With DFT-r2SCAN, we obtain for LaGa2 in P6/mmm, No. 191 (remark: without LO-TO splitting) a top optical phonon of 245 cm⁻¹.